First-principles data

DFT (r2SCAN) run on LaGa2Ge2 [P-3m1] finished: formation energy = -0.5 eV/atom
r2SCAN+U run on manganous oxide [Iba2] finished: formation energy = -1.9 eV/atom [experiment: MnO (Fm-3m): formation enthalpy -384.9 kJ/mol (298 K, nonstoichiometric compound)]
hybrid DFT (HSE06) run on RbFeSe2 [I-4m2] finished: formation energy = -0.9 eV/atom
DFT (PBE) run on Rb2NiPdF6 [Fm-3m] finished: formation energy = -2.0 eV/atom
DFT (r2SCAN) run on Sc2Mg2Ru [I4/mmm] finished: formation energy = -0.3 eV/atom
r2SCAN+rVV10 run on Ba2BiRhN2 [Cmmm], no spin finished: formation energy = -0.6 eV/atom
DFT (r2SCAN) run on Mn3IrSi [P213] finished: formation energy = -0.5 eV/atom
r2SCAN+U+rVV10 run on NaTi2Cl6 [C2/m] finished: formation energy = -1.9 eV/atom